Within DD-RSH-CAM with spin-orbit coupling, AgCd2AlO4 (space group I-42m, #121) is found to have a computed VBM–CBM gap of 2.43 eV. Within r2SCAN+rVV10, Cd4TeSe2S (space group I-42m, #121) is found to have a computed VBM–CBM gap of 1.08 eV.